First-principles data

Crystal, Functional, Minimum bond length from adsorbed-species boron to surface rhodium [Å], Length of the longest B-B bond within the adsorbed species [Å]
cyclo-BBB adsorbed on Rh(211), rev-vdW-DF2, 2.01, 1.89